r²SCAN+rVV10 gives CrNbS5 in P2_1/m a vibrational Helmholtz free energy at 50 K of 47 meV atom⁻¹, a vibrational Helmholtz free energy at 100 K of 45 meV atom⁻¹, a vibrational Helmholtz free energy at 200 K of 33 meV atom⁻¹, a vibrational Helmholtz free energy at 298 K of 12 meV atom⁻¹, a vibrational Helmholtz free energy at 600 K of -92 meV atom⁻¹ and a vibrational Helmholtz free energy at 1000 K of -288 meV atom⁻¹.
r²SCAN+rVV10 gives MgZnTe2 in P3m1 a vibrational Helmholtz free energy at 50 K of 25 meV atom⁻¹, a vibrational Helmholtz free energy at 100 K of 19 meV atom⁻¹, a vibrational Helmholtz free energy at 200 K of -6 meV atom⁻¹, a vibrational Helmholtz free energy at 298 K of -41 meV atom⁻¹, a vibrational Helmholtz free energy at 600 K of -195 meV atom⁻¹ and a vibrational Helmholtz free energy at 1000 K of -458 meV atom⁻¹.